DFT results

DFT-r2SCAN run on YbYSn4 [Amm2] finished: room-temperature resistivity = 27.1 μΩ·cm
DFT-r2SCAN run on ZrCuSiAs [P4/nmm] finished: room-temperature resistivity = 17.8 μΩ·cm
DFT-r2SCAN run on LaCl [P63/mmc] finished: room-temperature resistivity = 19.6 μΩ·cm
DFT-r2SCAN run on Th2RuN3 [Immm] finished: room-temperature resistivity = 15.1 μΩ·cm
DFT-PBEsol run on PtBe [P4/mmm] finished: room-temperature resistivity = 5.6 μΩ·cm
DFT-PBEsol run on NaAu2 [Fd-3m] finished: room-temperature resistivity = 8.6 μΩ·cm
DFT-r2SCAN run on Ti3B4 [Immm] finished: room-temperature resistivity = 13.0 μΩ·cm
DFT-r2SCAN run on SrNiN [P42/mmc] finished: room-temperature resistivity = 4.9 μΩ·cm